We ran r2SCAN meta-GGA on orthorhombic YHf₂ZrN₄ in Imma, no. 74 and found that its Y-4d N(E_F) per eV per Y atom is 0.30, its Hf-5d N(E_F) per eV per Hf atom is 0.33, its Zr-4d N(E_F) per eV per Zr atom is 0.62 and its N-2p N(E_F) per eV per N atom is 0.084.

When Pt2Cu3Zn4 in C2/m is calculated with r2SCAN meta-GGA, the elastic constant C46 is 1.2 GPa.